Calculated properties

[DFT (r2SCAN)] tetragonal SrHfO3 (I4/mcm): crystallographic density D_x = 7.63 g/cm3, signed distance to the hull of all other phases (positive above) = 7 meV per atom, cohesive energy E_c = 6.98 eV per atom; vs observed: SrHfO3 (orthorhombic perovskite, Pnma): density = 7.6 g/cm³
[DFT (r2SCAN)] UCaSr2O6 (P21/c, monoclinic): crystallographic density D_x = 5.98 g/cm3, signed distance to the hull of all other phases (positive above) = -18 meV per atom, cohesive energy E_c = 6.21 eV per atom
[r²SCAN+rVV10] Ba3Ag2Au3 (Cmcm): crystallographic density D_x = 8.87 g/cm3, signed distance to the hull of all other phases (positive above) = 12 meV per atom, cohesive energy E_c = 3.64 eV per atom, DOS at the Fermi level = 0.36 per eV per atom
[r²SCAN+rVV10] MoTe4Br (P-1, triclinic): crystallographic density D_x = 6.22 g/cm3, signed distance to the hull of all other phases (positive above) = -12 meV per atom, cohesive energy E_c = 3.20 eV per atom
[r²SCAN+rVV10] NbCu3Te2S2 (Cmm2, orthorhombic): crystallographic density D_x = 5.47 g/cm3, signed distance to the hull of all other phases (positive above) = 41 meV per atom, cohesive energy E_c = 4.30 eV per atom
[r²SCAN+rVV10] BiBeY (Cmcm, orthorhombic): crystallographic density D_x = 6.95 g/cm3, signed distance to the hull of all other phases (positive above) = 458 meV per atom, cohesive energy E_c = 3.91 eV per atom, DOS at the Fermi level = 0.50 per eV per atom
[DFT (r2SCAN)] Ir3Ni8 (C2/m, monoclinic): crystallographic density D_x = 13.53 g/cm3, signed distance to the hull of all other phases (positive above) = 48 meV per atom, cohesive energy E_c = 5.29 eV per atom, DOS at the Fermi level = 1.31 per eV per atom
[r²SCAN+rVV10] W5N6 (P63/mcm, hexagonal): crystallographic density D_x = 14.50 g/cm3, signed distance to the hull of all other phases (positive above) = -3 meV per atom, cohesive energy E_c = 7.01 eV per atom, DOS at the Fermi level = 0.07 per eV per atom
[DFT (r2SCAN)] CaNi4In6 (P-6m2): crystallographic density D_x = 7.80 g/cm3, signed distance to the hull of all other phases (positive above) = 97 meV per atom, cohesive energy E_c = 3.42 eV per atom, DOS at the Fermi level = 0.38 per eV per atom
[DFT (r2SCAN)] Pt5Fe (Cmmm, orthorhombic): crystallographic density D_x = 19.16 g/cm3, signed distance to the hull of all other phases (positive above) = -6 meV per atom, cohesive energy E_c = 5.72 eV per atom, DOS at the Fermi level = 0.70 per eV per atom
[DFT (r2SCAN)] ScLiS2 (R-3m, rhombohedral): crystallographic density D_x = 2.69 g/cm3, signed distance to the hull of all other phases (positive above) = -83 meV per atom, cohesive energy E_c = 4.90 eV per atom
[r²SCAN+rVV10] Cd4Y (I4/m, tetragonal): crystallographic density D_x = 7.93 g/cm3, signed distance to the hull of all other phases (positive above) = 70 meV per atom, cohesive energy E_c = 2.14 eV per atom, DOS at the Fermi level = 0.30 per eV per atom
[DFT (r2SCAN)] MnAl2Si (P21/c): crystallographic density D_x = 3.84 g/cm3, signed distance to the hull of all other phases (positive above) = 88 meV per atom, cohesive energy E_c = 3.93 eV per atom
[DFT (PBEsol)] Ti4LiN5 (I4/m, tetragonal): crystallographic density D_x = 4.92 g/cm3, signed distance to the hull of all other phases (positive above) = -2 meV per atom, DOS at the Fermi level = 0.26 per eV per atom
[DFT (r2SCAN)] Sc2Ir (Fd-3m): crystallographic density D_x = 8.12 g/cm3, signed distance to the hull of all other phases (positive above) = 50 meV per atom, cohesive energy E_c = 5.85 eV per atom, DOS at the Fermi level = 1.07 per eV per atom
[DFT (r2SCAN)] Sc5Sn3 (P63/mcm): crystallographic density D_x = 5.15 g/cm3, signed distance to the hull of all other phases (positive above) = -82 meV per atom, cohesive energy E_c = 4.49 eV per atom, DOS at the Fermi level = 0.62 per eV per atom
[r²SCAN+rVV10] Cu2SiSeS2 (Imm2, orthorhombic): crystallographic density D_x = 4.51 g/cm3, signed distance to the hull of all other phases (positive above) = 3 meV per atom, cohesive energy E_c = 4.15 eV per atom
[DFT (r2SCAN)] AgZn2InPo4 (I-42m): crystallographic density D_x = 7.17 g/cm3, signed distance to the hull of all other phases (positive above) = 19 meV per atom, cohesive energy E_c = 2.36 eV per atom
[DFT (r2SCAN)] BeMnTi2 (Fm-3m, cubic): crystallographic density D_x = 5.13 g/cm3, signed distance to the hull of all other phases (positive above) = 22 meV per atom, cohesive energy E_c = 4.23 eV per atom, DOS at the Fermi level = 0.49 per eV per atom
[DFT (r2SCAN)] Sr3ScB3O9 (R-3, rhombohedral): crystallographic density D_x = 4.13 g/cm3, signed distance to the hull of all other phases (positive above) = -22 meV per atom, cohesive energy E_c = 6.53 eV per atom
[r²SCAN+rVV10] BiSb3Te3 (R-3m, rhombohedral): crystallographic density D_x = 6.90 g/cm3, signed distance to the hull of all other phases (positive above) = 6 meV per atom, cohesive energy E_c = 2.77 eV per atom, DOS at the Fermi level = 0.03 per eV per atom
[DFT (r2SCAN)] mercury thioindate (Fd-3m, cubic): crystallographic density D_x = 5.66 g/cm3, signed distance to the hull of all other phases (positive above) = -27 meV per atom, cohesive energy E_c = 3.08 eV per atom; vs observed: density = 5.79 g/cm³ (spinel, directly measured density)
[DFT (r2SCAN)] SrAs2P (P-1, triclinic): crystallographic density D_x = 4.56 g/cm3, signed distance to the hull of all other phases (positive above) = 24 meV per atom, cohesive energy E_c = 3.45 eV per atom, DOS at the Fermi level = 0.03 per eV per atom
[r²SCAN+rVV10] BiMg3Sb (P3m1, trigonal): crystallographic density D_x = 5.02 g/cm3, signed distance to the hull of all other phases (positive above) = 6 meV per atom, cohesive energy E_c = 2.55 eV per atom